Computed values

At the HSE06@PBE level, GaSBr (Pmmn) (ε = -3.6% along [010], all other strain components zero) shows a computed bandgap of 2.08 eV. At the r2SCAN meta-GGA level, tetragonal WO3 (P4/ncc) shows a computed bandgap of 1.45 eV. Experiment gives WO3 (P21/c) a band gap of 2.6 eV (n-type).